KLiInCl3 in P21/m | r²SCAN+rVV10 shifted to the HSE06 gap | refractive index n at 24° from [100] (λ = 589 nm) 1.81 | index of refraction at 589 nm for light polarized 24° from the c-axis 1.85 | index of refraction along b at a wavelength of 589 nm 1.87
thallium gold chloride (TlAuCl₃) in C2/m, no. 12 | r²SCAN+rVV10 shifted to the HSE06 gap | index of refraction at 589 nm for light polarized 31° from the c-axis 2.01 | index of refraction along b at a wavelength of 589 nm 2.62 | refractive index n at 34° from [100] (λ = 589 nm) 2.77
Sr2BiAlTe5 in Cmc21 | r²SCAN shifted to the HSE06 gap+SOC | refractive index n along [100] at λ = 589 nm 3.19 | index of refraction along b at a wavelength of 589 nm 3.73 | n (E ∥ c, λ = 589 nm) 3.71
C₉H₁₀N₂S₂ in P1̄, no. 2 | r²SCAN+rVV10 shifted to the HSE06 gap | index of refraction at 589 nm for light polarized 44° from the c-axis 1.58 | refractive index n at 34° from [100] (λ = 589 nm) 2.02 | index of refraction at 589 nm for light polarized 54° from the c-axis 2.61
Cs2USBr5 in I4mm | r²SCAN+U shifted to the HSE06 gap | ordinary refractive index at 589 nm 1.91 | n (E ∥ c, λ = 589 nm) 2.05
sodium ytterbium osmium oxide (NaYb₂OsO₆) in Pmn2₁, no. 31 | r²SCAN shifted to the HSE06 gap | refractive index n along [100] at λ = 589 nm 2.30 | index of refraction along b at a wavelength of 589 nm 2.09 | n (E ∥ c, λ = 589 nm) 2.45
Ba4SiAs4 in P42/nmc | r²SCAN+rVV10 shifted to the HSE06 gap | ordinary refractive index at 589 nm 3.22 | n (E ∥ c, λ = 589 nm) 3.56
Li2CaPbBr6 in R3 | r²SCAN+rVV10 shifted to the HSE06 gap | ordinary refractive index at 589 nm 2.03 | n (E ∥ c, λ = 589 nm) 1.99
SbTeBr in P3m1, no. 156 | r²SCAN shifted to the HSE06 gap+SOC | ordinary refractive index at 589 nm 4.52 | n (E ∥ c, λ = 589 nm) 3.68
bismuth tin telluride (Bi₂Sn₃Te₆) in R3̄m, no. 166 | r²SCAN+rVV10 shifted to the HSE06 gap | ordinary refractive index at 589 nm 4.24 | n (E ∥ c, λ = 589 nm) 4.18
La2MoN4 in P21/c | r²SCAN shifted to the HSE06 gap | index of refraction at 589 nm for light polarized 6° from the c-axis 2.82 | refractive index at 589 nm nearly parallel to a* 2.94 | index of refraction along b at a wavelength of 589 nm 2.99
strontium tungsten oxide (SrWO₄) in Cmc2₁, no. 36 | r²SCAN shifted to the HSE06 gap | refractive index n along [100] at λ = 589 nm 2.20 | index of refraction along b at a wavelength of 589 nm 2.23 | n (E ∥ c, λ = 589 nm) 2.21; vs experimental value: SrWO4 (I41/a): refractive index 1.8618 (at 589 nm, in the basal plane); SrWO4 (scheelite, I41/a): refractive index 1.9157 (single crystal, at 435.8 nm, along c, minimum deviation prism)
Sb₃AsTe₆ in P2₁/m, no. 11 | r²SCAN shifted to the HSE06 gap+SOC | index of refraction along b at a wavelength of 589 nm 4.17 | refractive index n at 11° from [100] (λ = 589 nm) 4.91 | index of refraction at 589 nm for light polarized 33° from the c-axis 5.15
thallium bismuth neptunium sulfide (Tl₂Bi₂NpS₆) in C2/m, no. 12 | r²SCAN+rVV10 shifted to the HSE06 gap | index of refraction at 589 nm for light polarized 32° from the c-axis 2.98 | refractive index n at 14° from [100] (λ = 589 nm) 3.15 | index of refraction along b at a wavelength of 589 nm 3.16
indium uranium chloride (InUCl₆) in R3̄, no. 148 | r²SCAN+U shifted to the HSE06 gap | ordinary refractive index at 589 nm 2.21 | n (E ∥ c, λ = 589 nm) 2.28
C4O8N8Cl4 in P21/c | r²SCAN+rVV10 shifted to the HSE06 gap | index of refraction at 589 nm for light polarized 13° from the c-axis 1.90 | index of refraction along b at a wavelength of 589 nm 1.91 | refractive index n at 36° from [100] (λ = 589 nm) 2.09
Li4ZrF8 in Pnma | r²SCAN shifted to the HSE06 gap | refractive index n along [100] at λ = 589 nm 1.49 | index of refraction along b at a wavelength of 589 nm 1.48 | n (E ∥ c, λ = 589 nm) 1.49
Ti(AsO₄)F in C2/c, no. 15 | r²SCAN shifted to the HSE06 gap | refractive index n at 58° from [100] (λ = 589 nm) 1.82 | index of refraction along b at a wavelength of 589 nm 2.02 | index of refraction at 589 nm for light polarized 29° from the c-axis 2.03
Al₂Si₂O₅(OH)₄ in Cc, no. 9 | r²SCAN+rVV10 shifted to the HSE06 gap | index of refraction along b at a wavelength of 589 nm 1.55 | refractive index n at 22° from [100] (λ = 589 nm) 1.56 | index of refraction at 589 nm for light polarized 31° from the c-axis 1.57; vs experimental value: refractive index 1.56 (dickite, at 589 nm, single listed value)
sodium gallium uranium oxide (NaGaUO₅) in C2/c, no. 15 | r²SCAN shifted to the HSE06 gap | index of refraction along b at a wavelength of 589 nm 1.95 | refractive index n at 3° from [100] (λ = 589 nm) 1.96 | n (λ = 589 nm, E nearly ⊥ ab) 2.00
rubidium lithium ruthenium oxide (RbLiRuO₄) in P6₃, no. 173 | r²SCAN shifted to the HSE06 gap | ordinary refractive index at 589 nm 1.94 | n (E ∥ c, λ = 589 nm) 1.98
In₃SeCl₇ in P3m1, no. 156 | r²SCAN+rVV10 shifted to the HSE06 gap | ordinary refractive index at 589 nm 2.03 | n (E ∥ c, λ = 589 nm) 1.99
Ba4Sr2Y3Sb3O18 in P1 | r²SCAN shifted to the HSE06 gap | refractive index n at 40° from [100] (λ = 589 nm) 1.94 | refractive index n at 39° from [010] (λ = 589 nm) 1.94 | refractive index n at 51° from [100] (λ = 589 nm) 1.95
GeSe in I4/m, no. 87 | r²SCAN+rVV10 shifted to the HSE06 gap | ordinary refractive index at 589 nm 3.93 | n (E ∥ c, λ = 589 nm) 3.32; vs experimental value: GeSe (Pnma): refractive index 4.25 (at 589 nm)
Rb₂CdCl₂F₂ in I4/mmm, no. 139 | r²SCAN+rVV10 shifted to the HSE06 gap | ordinary refractive index at 589 nm 1.61 | n (E ∥ c, λ = 589 nm) 1.67
LiCuAl2S4 in I-4 | r²SCAN shifted to the HSE06 gap | ordinary refractive index at 589 nm 2.27 | n (E ∥ c, λ = 589 nm) 2.25
FeTeBr7 in P1 | r²SCAN+U+rVV10 shifted to the HSE06 gap | refractive index n at 39° from [010] (λ = 589 nm) 2.34 | index of refraction at 589 nm for light polarized 23° from the c-axis 2.38 | refractive index n at 30° from [100] (λ = 589 nm) 2.41
Ba₂ZnTeS₅ in Cmc2₁, no. 36 | r²SCAN+rVV10 shifted to the HSE06 gap | refractive index n along [100] at λ = 589 nm 3.57 | index of refraction along b at a wavelength of 589 nm 3.02 | n (E ∥ c, λ = 589 nm) 3.08
lithium cadmium chromium fluoride (LiCd₂CrF₈) in Cmmm, no. 65 | r²SCAN+U shifted to the HSE06 gap | refractive index n along [100] at λ = 589 nm 1.51 | index of refraction along b at a wavelength of 589 nm 1.52 | n (E ∥ c, λ = 589 nm) 1.54
C₈H₁₂ClN₃O₃S in P2₁, no. 4 | r²SCAN+rVV10 shifted to the HSE06 gap | index of refraction at 589 nm for light polarized 51° from the c-axis 1.64 | index of refraction along b at a wavelength of 589 nm 1.81 | refractive index n at 36° from [100] (λ = 589 nm) 1.90
C4H7N3O3 in P21/c | r²SCAN+rVV10 shifted to the HSE06 gap | index of refraction at 589 nm for light polarized 25° from the c-axis 1.47 | index of refraction along b at a wavelength of 589 nm 1.78 | refractive index n at 18° from [100] (λ = 589 nm) 1.80
Ba3InAs3 in Pnma | r²SCAN+rVV10 shifted to the HSE06 gap | refractive index n along [100] at λ = 589 nm 3.60 | index of refraction along b at a wavelength of 589 nm 3.71 | n (E ∥ c, λ = 589 nm) 3.84